First-principles data

According to ωB97M-V without VV10//ωB97X-D3(BJ), gaseous VCl (name: vanadium monochloride) (remark: not checked against measurements) has a mean static electronic polarizability of 11.5 Å³.